Calculated properties

HSE06 ΔSCF on r2SCAN geometries run on rutile tin dioxide (#136), point defect Bi_Sn, charge +1, atom: Sn with 6 O at 2.05 to 2.09 Å, 3.2 Å from the defect (remark: such values missed their lab check, which had only other elements) finished: EB(Sn 3d) − EB(Sn 3d, perfect crystal) = 0.42 eV